DFT results

## adsorbate-free Cu2O(111), reaction Cu* + BBr3(g) → [1 B in Cu's place, with 2 Br adsorbed]* + CuBr(g) at a top Cu atom (originally bonded to 1 O), simulation cell with a 1.24 nm² cross-section parallel to the surface
rev-vdW-DF2//r²SCAN+rVV10 results
remark: not checked against measurements; another spin state is close in energy; its electronic state is in doubt
conversion reaction energy: -2.51 eV